Relaxed structures from a DFT study of these cases:
- an O vacancy with 2 La in place of 2 Hf beside it near the interface of amorphous HfO2 on amorphous SiO2
- an O vacancy near the interface of amorphous HfO2 on amorphous SiO2

They can include metastable forms and reference structures, such as a clean host or a free molecule. Learned potentials proposed many of the starting structures, and made any amorphous part.

A periodic cell (Hf38La2O149Si35, charge -4), relaxed in r2SCAN:
224
Lattice="11 0 0 0 11 0 0 0 24.3671" pbc="T T T"
O 6.995 3.619 0.042
Si 8.003 2.344 0.209
Hf 3.355 10.792 0.179
Hf 8.107 7.236 0.423
O 1.411 3.162 0.525
O 0.876 8.733 0.652
O 6.999 1.22 0.859
Hf 4.329 7.612 0.893
O 8.85 5.372 1.045
O 1.633 0.328 1.129
O 9.361 2.692 1.056
Hf 10.664 4.49 1.108
O 6.215 8.047 1.202
O 9.077 8.846 1.344
Hf 7.261 10.101 1.435
Hf 10.787 10.465 1.479
O 3.963 0.944 1.821
O 3.515 9.313 1.826
O 8.946 0.19 2.032
Hf 2.171 2.042 2.162
O 0.648 5.834 2.257
O 3.438 6.685 2.432
O 4.153 3.399 2.522
Hf 5.659 1.995 2.695
O 0.107 1.279 2.844
O 7.38 3.046 2.882
O 5.824 10.816 2.923
Hf 8.004 5.22 3.024
O 0.165 9.131 3.015
Hf 9.175 1.921 3.174
O 9.791 4.159 3.216
Hf 1.552 7.591 3.173
Hf 9.236 8.225 3.325
O 7.496 9.135 3.251
O 1.406 3.381 3.437
Hf 3.762 10.432 3.494
O 6.038 5.474 3.598
Hf 4.063 5.117 3.661
O 2.458 0.881 3.891
O 2.83 8.682 4.345
O 8.146 0.607 4.415
Hf 0.35 4.957 4.367
O 10.896 7.092 4.39
O 8.333 6.634 4.483
O 5.299 1.687 4.6
O 2.171 5.949 4.573
Hf 6.67 10.054 4.859
Hf 1.117 1.891 5.09
O 10.007 2.307 5.154
O 3.827 3.842 5.243
O 9.112 9.105 5.339
O 4.669 10.156 5.257
O 6.134 8.132 5.411
O 4.503 6.209 5.529
O 7.593 4.371 5.626
Hf 6.613 6.146 5.704
O 0.279 0.143 5.903
O 1.237 3.833 5.859
Hf 9.203 0.23 6.115
O 10.159 5.301 6.054
Hf 4.103 8.259 6.054
Hf 9.777 7.346 6.182
Hf 4.428 2.22 6.325
O 2.505 1.584 6.493
Hf 9.117 3.571 6.646
Hf 2.748 5.074 6.56
O 7.16 10.692 6.712
O 8.045 6.832 7.125
O 8.431 1.761 7.18
O 0.365 8.042 7.18
O 2.722 9.309 7.254
O 5.979 2.876 7.549
O 3.286 6.844 7.515
Hf 0.825 10.143 7.576
O 4.73 0.713 7.781
O 3.562 3.72 7.843
O 9.637 10.202 7.845
O 5.108 8.662 7.85
O 10.812 3.152 8.036
O 1.259 5.489 8.082
O 5.867 5.75 8.087
Hf 6.77 1.032 8.242
O 8.681 4.279 8.523
Hf 1.702 7.421 8.664
La 1.766 2.138 8.834
Hf 3.976 10.149 8.823
O 2.238 0.011 8.932
Hf 7.787 6.036 8.973
Hf 5.138 3.98 9.184
Hf 10.721 4.689 9.261
Hf 4.927 7.296 9.305
O 9.746 6.553 9.363
O 0.452 9.024 9.554
O 6.188 10.434 9.567
O 8.379 1.286 9.687
O 3.222 8.343 9.715
Hf 9.986 10.968 9.682
O 6.944 7.623 9.848
O 5.989 2.233 9.993
O 3.912 5.706 10.005
O 6.815 4.676 10.307
O 1.132 3.799 10.505
O 1.161 6.441 10.514
O 0.198 1.218 10.634
O 3.772 3.426 10.723
Hf 7.878 2.96 10.767
O 9.083 9.355 10.764
Hf 10.479 7.802 10.863
Hf 7.068 9.368 10.934
O 9.66 3.886 10.957
O 3.872 10.58 11.144
Hf 2.534 5.055 11.322
O 5.152 8.317 11.325
La 4.606 1.691 11.886
Hf 0.01 2.631 11.979
O 9.055 6.746 12.021
Si 4.124 9.305 12.089
O 7.138 10.989 12.202
O 9.087 1.786 12.31
O 2.244 1.965 12.341
O 6.787 2.538 12.592
O 0.342 8.076 12.62
Si 7.736 1.25 12.988
O 3.409 5.846 12.987
O 7.245 8.319 13.011
O 2.918 8.683 12.993
O 0.889 4.317 13.061
Si 8.411 7.207 13.381
O 5.096 9.848 13.371
Si 1.782 1.46 13.794
O 0.235 1.801 13.877
O 2.086 10.897 13.998
Si 0.031 7.728 14.14
Si 6.072 8.769 14.085
O 9.537 4.199 14.329
O 7.7 6.036 14.268
Si 4.254 6.099 14.308
O 5.273 7.389 14.335
Si 0.141 4.639 14.448
O 9.439 7.991 14.388
Si 2.34 9.372 14.352
O 7.707 0.955 14.581
O 5.043 4.688 14.602
O 0.308 6.23 14.664
O 2.811 2.206 14.832
O 1.014 8.7 14.985
Si 8.352 4.886 15.2
O 6.938 9.473 15.278
O 3.421 9.327 15.573
O 3.42 6.356 15.706
O 7.17 3.936 15.818
O 0.608 3.953 15.848
Si 7.681 10.863 15.756
Si 5.551 4.009 15.983
Si 3.35 2.064 16.34
O 4.904 2.538 16.257
O 9.186 10.815 16.382
O 9.131 5.525 16.462
O 3.082 0.574 16.871
O 0.266 1.46 16.871
O 6.774 0.366 16.992
Si 3.341 10.001 17.034
Si 0.827 2.99 17.109
O 4.981 4.904 17.226
Si 4.148 6.309 17.156
O 2.44 2.973 17.329
O 5.295 7.434 17.363
Si 10.002 0.656 17.515
O 4.728 9.92 17.784
Si 8.899 5.767 18.03
O 2.321 9.182 17.982
O 7.573 6.607 18.205
Si 6.154 10.47 18.175
O 9.118 1.823 18.255
O 3.053 6.604 18.308
O 0.113 3.5 18.479
Si 6.4 7.608 18.541
O 7.003 9.117 18.482
O 10.148 6.58 18.609
O 10.433 10.617 18.676
O 8.657 4.36 18.779
Si 9.644 3.128 19.086
Si 2.549 7.976 19.058
O 5.995 0.382 19.468
O 1.165 7.677 19.758
O 5.83 7.196 19.989
Si 10.64 7.263 19.989
O 3.6 8.446 20.201
Si 9.885 10.237 20.169
O 9.815 8.628 20.287
O 8.403 10.827 20.37
Si 7.012 0.568 20.702
O 9.658 2.899 20.688
O 7.196 2.154 20.837
Si 4.683 7.59 21.079
O 10.48 6.19 21.173
O 10.862 10.919 21.236
O 3.912 6.279 21.616
Si 8.36 2.901 21.686
O 7.854 4.382 22.049
O 6.335 10.93 21.989
O 5.415 8.493 22.201
O 0.967 1.857 22.603
O 5.255 4.295 22.602
Si 0.405 0.324 22.714
O 2.662 4.058 22.68
O 1.044 7.521 22.658
Si 3.889 5.147 22.82
Si 10.729 6.515 22.773
O 1.687 10.257 22.947
O 8.564 2.047 23.043
Si 6.183 9.691 23.011
Si 6.714 4.676 23.204
Si 2.095 2.72 23.436
O 9.493 7.303 23.359
O 0.029 5.195 23.644
Si 1.599 8.685 23.606
O 3.274 1.653 23.717
O 6.753 6.183 23.674
O 3.213 8.63 23.805
O 7.543 9.306 23.754
O 10.403 0.014 23.899
O 3.888 5.94 24.206
O 5.302 10.262 24.251

A periodic cell (Hf38La2O149Si35, charge -3, net moment 1 μB), relaxed in r2SCAN:
224
Lattice="11 0 0 0 11 0 0 0 24.3671" pbc="T T T"
O 6.985 3.597 0.072
Si 8.011 2.336 0.216
Hf 3.366 10.781 0.193
Hf 8.12 7.227 0.421
O 1.379 3.185 0.501
O 0.873 8.78 0.643
O 7.034 1.21 0.91
Hf 4.344 7.606 0.889
O 9.365 2.687 1.067
Hf 10.687 4.496 1.116
O 8.856 5.364 1.053
O 1.682 0.349 1.196
O 6.228 8.059 1.209
O 9.094 8.829 1.361
Hf 7.292 10.082 1.451
Hf 10.835 10.484 1.493
O 4.054 0.916 1.811
O 3.53 9.306 1.857
O 8.986 0.17 2.072
Hf 2.315 2.121 2.08
O 0.626 5.881 2.274
O 3.466 6.678 2.45
O 4.182 3.38 2.472
Hf 5.704 1.964 2.688
O 0.122 1.347 2.892
O 7.391 3.053 2.912
Hf 8.018 5.222 3.016
O 0.197 9.123 3.016
O 5.882 10.784 2.956
Hf 9.162 1.921 3.165
O 9.797 4.149 3.225
Hf 1.596 7.615 3.201
O 1.454 3.45 3.332
Hf 9.277 8.203 3.328
O 7.522 9.08 3.272
Hf 3.833 10.443 3.502
O 6.048 5.422 3.641
Hf 4.062 5.084 3.66
O 2.551 0.954 3.841
Hf 0.341 4.989 4.342
O 8.118 0.606 4.431
O 10.921 7.12 4.435
O 2.855 8.699 4.394
O 8.354 6.601 4.495
O 5.257 1.651 4.586
O 2.175 5.954 4.58
Hf 1.049 1.901 4.88
Hf 6.758 9.961 4.9
O 9.966 2.277 5.188
O 3.743 3.773 5.191
O 4.752 10.103 5.272
O 0.207 0.045 5.437
O 9.063 9.101 5.411
O 6.174 8.059 5.469
O 4.485 6.147 5.556
O 7.622 4.322 5.727
Hf 6.621 6.049 5.736
O 1.2 3.774 5.792
O 10.15 5.295 6.031
Hf 9.216 0.29 6.082
Hf 4.195 8.197 6.084
Hf 9.767 7.329 6.204
Hf 4.306 2.126 6.261
O 2.273 1.3 6.47
Hf 2.699 5.09 6.532
Hf 9.186 3.569 6.722
O 7.323 10.562 6.798
O 8.028 6.78 7.125
O 0.319 8.325 7.112
Hf 1.173 10.37 7.052
O 8.356 1.785 7.156
O 2.799 9.274 7.176
O 5.867 2.767 7.417
O 3.271 6.795 7.611
O 4.644 0.637 7.746
O 3.493 3.669 7.734
O 1.128 5.614 7.893
O 5.061 8.626 7.942
O 10.348 10.946 7.88
O 5.805 5.687 8.044
O 10.889 3.208 8.115
Hf 6.739 0.975 8.21
O 8.667 4.192 8.627
Hf 1.544 7.518 8.614
O 2.057 10.981 8.802
La 1.853 2.24 8.87
Hf 3.919 10.114 8.87
Hf 7.688 5.994 8.986
Hf 5.149 3.866 9.083
Hf 10.782 4.806 9.33
O 9.609 6.576 9.264
Hf 4.747 7.163 9.353
O 8.425 1.104 9.638
O 6.045 10.443 9.591
O 3.082 8.31 9.695
O 0.274 9.092 9.695
O 6.797 7.559 9.849
Hf 10.108 10.866 9.835
O 6.129 2.196 9.867
O 3.99 5.456 10.197
O 3.732 2.966 10.311
O 6.773 4.595 10.262
O 0.877 6.494 10.267
O 0.298 1.214 10.608
Hf 7.991 2.937 10.591
O 1.194 3.85 10.551
O 8.936 9.383 10.716
Hf 10.36 7.719 10.861
Hf 6.944 9.324 10.92
O 9.706 3.928 11.009
O 3.728 10.569 11.097
O 5.002 8.3 11.289
Hf 2.877 4.498 11.644
La 4.771 1.629 11.835
O 8.871 6.731 11.946
Hf 0.035 2.681 11.989
Si 3.998 9.303 12.066
O 9.197 1.63 12.174
O 7.071 10.995 12.166
O 2.342 2.249 12.392
O 6.946 2.559 12.44
O 0.275 7.919 12.585
Si 7.811 1.232 12.883
O 7.142 8.318 12.976
O 2.802 8.702 12.982
O 3.389 5.827 13.116
O 0.848 4.317 13.161
Si 8.296 7.184 13.342
O 5.015 9.865 13.307
Si 1.856 1.578 13.798
O 0.281 1.769 13.822
O 2.24 0.014 13.864
Si 10.964 7.739 14.128
Si 6.004 8.819 14.066
O 7.609 6.013 14.237
O 9.356 7.957 14.319
Si 2.253 9.473 14.305
O 9.522 4.266 14.425
Si 4.245 6.126 14.418
O 5.212 7.459 14.388
O 7.778 0.989 14.49
Si 0.124 4.699 14.545
O 5.075 4.748 14.731
O 0.31 6.295 14.77
O 2.781 2.289 14.924
O 0.85 8.894 14.86
Si 8.296 4.944 15.243
O 6.91 9.556 15.202
O 3.274 9.355 15.566
Si 7.699 10.92 15.69
O 3.455 6.386 15.843
O 7.18 3.943 15.897
O 0.58 3.992 15.94
Si 5.563 4.023 16.088
O 4.914 2.547 16.317
O 9.193 10.838 16.342
Si 3.358 2.098 16.412
O 8.99 5.722 16.476
O 6.789 0.423 16.927
O 3.106 0.596 16.911
O 0.276 1.468 16.876
Si 3.335 10.017 17.03
Si 0.835 2.991 17.169
Si 4.234 6.322 17.265
O 2.444 2.989 17.407
O 4.988 4.874 17.359
O 5.475 7.361 17.382
Si 10.002 0.656 17.5
O 4.793 9.865 17.633
Si 8.943 5.803 18.076
O 2.365 9.242 18.059
Si 6.177 10.489 18.088
O 9.111 1.808 18.249
O 3.189 6.703 18.436
O 7.068 9.172 18.423
O 7.719 6.68 18.547
O 0.133 3.451 18.557
O 10.283 6.516 18.596
Si 6.49 7.664 18.609
O 8.69 4.345 18.715
O 10.424 10.611 18.662
Si 9.635 3.106 19.091
Si 2.595 8.051 19.148
O 5.98 0.371 19.403
O 1.198 7.715 19.804
Si 10.68 7.256 19.979
O 5.82 7.359 20.036
Si 9.871 10.218 20.149
O 9.812 8.605 20.244
O 3.582 8.548 20.34
O 8.392 10.815 20.362
Si 6.979 0.529 20.66
O 9.6 2.88 20.692
O 7.141 2.113 20.856
Si 4.675 7.639 21.146
O 10.502 6.195 21.177
O 10.838 10.886 21.246
O 3.926 6.287 21.616
Si 8.309 2.869 21.688
O 6.288 10.85 21.925
O 7.814 4.352 22.067
O 5.411 8.432 22.346
O 0.985 1.857 22.565
O 5.232 4.285 22.641
Si 0.408 0.33 22.699
O 2.647 4.071 22.663
O 1.048 7.535 22.672
Si 3.874 5.158 22.818
Si 10.734 6.526 22.771
O 1.704 10.278 22.946
Si 6.19 9.689 23.036
O 8.539 2.022 23.051
Si 6.694 4.655 23.233
Si 2.074 2.741 23.419
O 9.486 7.305 23.35
Si 1.6 8.708 23.603
O 0.034 5.218 23.662
O 6.744 6.157 23.724
O 3.246 1.7 23.82
O 3.211 8.651 23.834
O 7.564 9.338 23.776
O 10.443 0.056 23.927
O 3.857 5.951 24.208
O 5.32 10.298 24.267

A periodic cell (Hf38La2O149Si35, charge -2), relaxed in r2SCAN:
224
Lattice="11 0 0 0 11 0 0 0 24.3671" pbc="T T T"
O 7.05 3.633 0.047
Si 8.036 2.339 0.194
Hf 3.42 10.786 0.187
Hf 8.132 7.303 0.255
O 1.356 3.223 0.527
O 0.958 8.726 0.73
O 7.094 1.208 0.919
Hf 4.405 7.603 0.884
O 9.363 2.742 1.064
O 1.737 0.348 1.186
Hf 10.644 4.543 1.156
O 6.321 7.998 1.229
O 8.816 5.677 1.389
O 9.085 8.685 1.435
Hf 7.329 10.041 1.498
Hf 10.922 10.507 1.495
O 4.084 0.928 1.806
O 3.608 9.325 1.811
O 9.055 0.101 2.09
Hf 2.345 2.143 2.083
O 0.694 5.846 2.219
O 3.481 6.691 2.401
O 4.209 3.381 2.491
Hf 5.718 1.957 2.697
O 0.175 1.364 2.848
O 7.423 3.04 2.921
O 5.903 10.811 2.941
Hf 9.25 1.893 3.15
Hf 1.611 7.608 3.114
O 0.294 9.283 3.1
O 9.876 4.081 3.243
Hf 7.987 5.007 3.236
O 7.553 9.125 3.321
O 1.559 3.459 3.386
O 6.036 5.527 3.511
Hf 3.814 10.447 3.482
Hf 4.079 5.114 3.649
Hf 9.44 8.489 3.557
O 2.565 0.968 3.832
Hf 0.436 5.038 4.306
O 2.897 8.706 4.318
O 8.147 0.666 4.418
O 8.394 6.717 4.404
O 0.015 7.131 4.354
O 5.355 1.705 4.614
O 2.281 5.976 4.562
Hf 6.744 10.101 4.89
Hf 1.155 1.967 4.952
O 10.015 2.265 5.181
O 3.844 3.854 5.239
O 4.747 10.181 5.234
O 7.711 4.4 5.38
O 6.197 8.172 5.431
O 9.117 9.288 5.496
O 0.299 0.131 5.597
O 4.59 6.206 5.557
Hf 6.678 6.227 5.634
O 1.264 3.852 5.822
O 10.196 5.291 6
Hf 4.171 8.265 6.003
Hf 9.224 0.376 6.116
Hf 9.785 7.318 6.093
Hf 4.411 2.236 6.297
O 2.451 1.552 6.459
Hf 2.728 5.129 6.532
Hf 9.15 3.608 6.585
O 7.244 10.699 6.797
O 2.895 9.542 7.012
O 8.026 6.778 7.115
O 0.408 8.209 7.124
Hf 1.041 10.167 7.139
O 8.359 1.857 7.193
O 3.095 6.973 7.403
O 5.949 2.896 7.536
O 3.544 3.744 7.824
O 4.634 0.796 7.86
O 5.051 8.681 7.881
O 10.175 10.786 7.915
O 10.854 3.082 8.023
O 1.21 5.48 8.104
O 5.788 5.771 8.171
Hf 6.744 1.037 8.272
O 8.71 4.326 8.424
Hf 1.542 7.404 8.712
La 1.873 2.242 8.794
Hf 3.881 10.175 8.776
O 1.963 10.975 8.78
Hf 7.74 6.033 8.982
Hf 5.128 3.982 9.179
Hf 10.666 4.641 9.245
Hf 4.851 7.307 9.325
O 9.699 6.513 9.42
O 3.079 8.376 9.607
O 6.053 10.428 9.582
O 8.355 1.101 9.72
O 0.261 8.982 9.704
O 6.872 7.616 9.875
Hf 10.034 10.8 9.853
O 5.987 2.215 9.995
O 3.819 5.719 10.017
O 6.852 4.604 10.273
O 1.1 3.755 10.483
O 0.202 1.156 10.578
O 1.075 6.412 10.571
O 3.73 3.383 10.671
Hf 7.852 2.854 10.783
O 8.952 9.339 10.835
O 9.626 3.801 10.912
Hf 10.367 7.693 10.981
Hf 6.931 9.37 10.968
O 3.729 10.592 11.119
Hf 2.471 5.032 11.348
O 5.005 8.325 11.289
La 4.58 1.675 11.906
Hf 10.994 2.594 11.967
O 8.93 6.71 12.097
Si 3.995 9.32 12.081
O 7.036 10.997 12.22
O 9.082 1.672 12.281
O 2.2 1.948 12.328
O 6.804 2.527 12.596
O 0.251 8.058 12.69
Si 7.719 1.214 13.011
O 0.798 4.311 13.017
O 3.345 5.795 13.011
O 7.144 8.314 13.035
O 2.816 8.667 12.989
O 5.002 9.852 13.331
Si 8.301 7.205 13.459
Si 1.744 1.433 13.79
O 0.198 1.798 13.854
O 1.981 10.861 13.979
Si 5.962 8.782 14.099
Si 10.945 7.711 14.214
O 9.459 4.189 14.292
Si 4.194 6.072 14.335
O 5.169 7.396 14.324
Si 0.063 4.614 14.428
O 7.612 6.037 14.354
O 9.351 7.986 14.445
Si 2.257 9.346 14.368
O 7.71 0.936 14.595
O 5.01 4.675 14.615
O 0.233 6.199 14.677
O 2.807 2.151 14.801
O 0.95 8.673 15.04
Si 8.301 4.852 15.223
O 6.833 9.499 15.277
O 3.373 9.321 15.555
O 3.38 6.324 15.742
O 0.559 3.897 15.794
O 7.132 3.887 15.827
Si 7.646 10.848 15.779
Si 5.517 3.979 15.994
O 4.874 2.504 16.243
Si 3.322 2.034 16.326
O 9.152 10.765 16.399
O 9.129 5.444 16.474
O 0.232 1.427 16.844
O 3.045 0.552 16.872
O 6.76 0.379 17.017
Si 3.323 9.982 17.027
Si 0.791 2.958 17.074
O 4.956 4.865 17.244
Si 4.136 6.277 17.182
O 2.404 2.96 17.283
O 5.296 7.396 17.362
Si 9.98 0.624 17.515
O 4.727 9.902 17.745
Si 8.91 5.733 18.037
O 2.327 9.156 17.989
O 7.596 6.598 18.19
Si 6.141 10.45 18.176
O 9.1 1.796 18.253
O 0.093 3.48 18.444
O 3.065 6.584 18.351
Si 6.415 7.588 18.525
O 7.004 9.102 18.452
O 10.176 6.549 18.588
O 10.439 10.607 18.688
O 8.655 4.345 18.819
Si 9.639 3.099 19.077
Si 2.571 7.968 19.077
O 5.978 0.319 19.5
O 1.187 7.686 19.784
O 5.862 7.194 19.988
Si 10.665 7.244 19.959
O 3.628 8.447 20.217
Si 9.897 10.204 20.174
O 9.822 8.594 20.275
O 8.413 10.787 20.392
Si 7.024 0.536 20.701
O 9.686 2.852 20.681
O 7.215 2.122 20.823
O 10.543 6.161 21.147
Si 4.721 7.589 21.077
O 10.878 10.866 21.264
O 3.954 6.28 21.629
Si 8.385 2.861 21.664
O 7.871 4.341 22.027
O 6.367 10.945 22.028
O 5.465 8.485 22.212
O 1.01 1.838 22.605
O 5.261 4.256 22.611
Si 0.438 0.307 22.717
O 2.652 4.09 22.698
Si 10.725 6.525 22.73
O 1.062 7.495 22.732
Si 3.914 5.145 22.821
O 8.587 2.021 23.04
Si 6.226 9.687 23.015
O 1.723 10.243 22.994
Si 6.731 4.64 23.169
O 9.471 7.376 23.201
Si 2.073 2.76 23.457
O 6.808 6.16 23.607
O 10.871 5.23 23.677
Si 1.645 8.667 23.651
O 3.259 8.614 23.819
O 7.596 9.292 23.759
O 10.46 0.017 23.935
O 3.26 1.739 23.872
O 3.955 5.935 24.212
O 5.363 10.224 24.282

A periodic cell (Hf38La2O149Si35, charge -2), relaxed in r2SCAN:
224
Lattice="11 0 0 0 11 0 0 0 24.3671" pbc="T T T"
O 7.043 3.599 0.066
Si 8.031 2.303 0.205
Hf 3.378 10.774 0.183
Hf 8.089 7.295 0.269
O 1.325 3.221 0.543
O 0.933 8.705 0.769
O 7.069 1.179 0.916
Hf 4.37 7.591 0.863
O 9.349 2.7 1.09
O 1.682 0.359 1.19
Hf 10.597 4.519 1.153
O 6.282 8.008 1.238
O 8.773 5.67 1.417
O 9.041 8.652 1.48
Hf 7.298 10.027 1.532
Hf 10.887 10.495 1.533
O 4.044 0.913 1.807
O 3.596 9.323 1.783
O 9.013 0.083 2.116
Hf 2.326 2.134 2.096
O 0.663 5.796 2.209
O 3.431 6.682 2.371
O 4.173 3.372 2.484
Hf 5.682 1.938 2.672
O 7.386 3.009 2.93
O 5.86 10.799 2.946
O 0.113 1.279 2.95
Hf 1.546 7.561 3.108
O 0.256 9.267 3.138
Hf 9.21 1.864 3.217
Hf 7.957 4.965 3.244
O 9.832 4.041 3.257
O 1.518 3.405 3.412
O 7.521 9.139 3.38
O 6.01 5.529 3.502
Hf 3.759 10.418 3.476
Hf 4.049 5.128 3.621
Hf 9.399 8.482 3.598
O 2.504 0.917 3.816
Hf 0.411 4.967 4.316
O 10.944 7.065 4.326
O 2.864 8.675 4.292
O 8.347 6.701 4.377
O 8.149 0.617 4.48
O 2.238 5.947 4.545
O 5.365 1.694 4.597
Hf 6.665 10.132 4.924
Hf 1.115 1.883 4.997
O 3.87 3.895 5.233
O 9.96 2.252 5.254
O 4.659 10.2 5.257
O 7.635 4.399 5.401
O 4.529 6.27 5.482
O 6.148 8.203 5.473
Hf 6.602 6.247 5.593
O 9.183 9.246 5.563
O 1.256 3.773 5.856
O 0.301 0.175 6.01
O 10.146 5.195 5.996
Hf 4.077 8.297 6.014
Hf 9.805 7.228 6.099
Hf 9.2 0.335 6.208
Hf 4.442 2.275 6.27
O 2.555 1.609 6.376
Hf 2.694 5.123 6.493
Hf 9.04 3.595 6.66
O 7.173 10.701 6.818
O 8.014 6.726 7.06
O 0.413 7.969 7.128
O 2.71 9.47 7.092
O 8.287 1.836 7.201
O 3.154 6.914 7.438
Hf 0.802 9.957 7.546
O 5.932 2.951 7.561
O 3.515 3.758 7.826
O 4.606 0.825 7.861
O 4.989 8.742 7.871
O 10.684 3.135 8.065
O 1.204 5.369 8.117
O 5.743 5.806 8.114
O 9.922 10.752 8.157
Hf 6.658 1.077 8.277
La 1.747 2.284 8.58
O 8.551 4.244 8.633
O 1.956 0.032 8.823
Hf 1.623 7.268 8.756
Hf 3.806 10.21 8.765
Hf 7.692 6.096 8.923
Hf 5.015 4.06 9.182
Hf 10.653 4.671 9.337
Hf 4.812 7.342 9.285
O 9.659 6.517 9.372
O 0.394 8.86 9.504
O 3.086 8.404 9.649
O 6.092 10.48 9.578
O 8.229 1.396 9.717
O 6.856 7.68 9.781
O 3.683 5.784 9.944
O 5.908 2.339 10.01
Hf 9.725 0.164 10.074
O 6.677 4.827 10.333
O 0.289 1.228 10.441
O 1.142 3.733 10.46
Hf 7.794 3.197 10.637
O 0.988 6.347 10.571
O 3.782 3.51 10.835
O 8.966 9.391 10.79
Hf 10.375 7.778 10.875
Hf 6.909 9.357 10.938
O 9.668 3.784 11.055
O 3.792 10.632 11.131
O 5.02 8.33 11.283
Hf 2.462 5.026 11.401
La 4.671 1.709 11.915
Hf 0.099 2.541 11.945
O 8.953 6.736 11.99
O 7.008 0.023 12.134
O 9.365 1.192 12.146
Si 4.026 9.344 12.079
O 2.248 1.876 12.333
O 7.158 2.562 12.491
O 0.248 8.118 12.601
Si 7.91 1.141 12.854
O 0.897 4.294 12.992
O 3.375 5.848 13.023
O 7.166 8.3 12.985
O 2.828 8.716 12.976
O 5.042 9.844 13.337
Si 8.332 7.186 13.372
Si 1.794 1.44 13.82
O 0.268 1.886 13.887
Si 10.963 7.709 14.119
Si 6.017 8.775 14.083
O 1.938 10.87 14.063
O 7.664 5.988 14.245
O 9.525 4.155 14.278
Si 4.236 6.083 14.345
O 5.229 7.394 14.344
Si 0.126 4.594 14.393
O 9.37 7.964 14.369
Si 2.262 9.35 14.372
O 7.846 0.886 14.46
O 5.036 4.67 14.609
O 0.258 6.192 14.559
O 2.888 2.154 14.799
O 0.96 8.632 14.994
Si 8.35 4.844 15.17
O 6.924 9.491 15.232
O 3.374 9.313 15.557
Si 7.739 10.857 15.693
O 7.179 3.888 15.789
O 0.621 3.951 15.8
O 3.428 6.329 15.754
Si 5.566 3.986 15.989
Si 3.373 2.042 16.338
O 4.925 2.514 16.264
O 9.137 5.492 16.422
O 9.225 10.783 16.366
O 0.278 1.461 16.829
O 6.828 0.394 16.916
O 3.074 0.563 16.881
Si 3.36 9.99 17.023
Si 0.836 2.99 17.072
O 5.024 4.881 17.239
Si 4.188 6.285 17.191
O 2.449 2.98 17.28
O 5.337 7.412 17.373
Si 10.031 0.644 17.496
O 4.795 9.921 17.671
Si 8.943 5.75 17.996
O 2.389 9.165 18.011
Si 6.209 10.481 18.092
O 9.138 1.805 18.235
O 7.644 6.626 18.2
O 0.127 3.492 18.447
O 3.113 6.582 18.359
O 7.056 9.131 18.414
Si 6.463 7.621 18.526
O 10.223 6.541 18.558
O 10.494 10.633 18.675
O 8.683 4.353 18.76
Si 9.661 3.113 19.062
Si 2.609 7.962 19.088
O 6.037 0.368 19.405
O 1.219 7.668 19.783
Si 10.688 7.241 19.937
O 5.912 7.236 19.994
Si 9.925 10.212 20.148
O 3.655 8.435 20.237
O 9.852 8.6 20.23
O 8.441 10.798 20.343
Si 7.04 0.523 20.651
O 9.671 2.876 20.669
O 7.211 2.105 20.84
O 10.524 6.17 21.133
Si 4.748 7.565 21.084
O 10.867 10.86 21.278
O 3.986 6.234 21.598
Si 8.379 2.856 21.67
O 6.366 10.862 21.935
O 7.847 4.328 22.045
O 5.46 8.424 22.264
O 0.962 1.828 22.637
O 5.239 4.212 22.64
Si 0.395 0.294 22.747
O 2.622 4.075 22.695
Si 10.669 6.514 22.726
Si 3.897 5.117 22.81
O 1.001 7.492 22.755
O 8.593 2.014 23.046
Si 6.21 9.676 23.004
O 1.681 10.231 23.026
Si 6.708 4.607 23.195
O 9.406 7.355 23.193
Si 2.038 2.753 23.47
O 10.808 5.214 23.67
O 6.769 6.122 23.654
Si 1.6 8.652 23.677
O 3.215 8.593 23.812
O 7.565 9.297 23.788
O 3.225 1.735 23.881
O 10.416 10.985 23.959
O 3.92 5.925 24.19
O 5.313 10.259 24.22
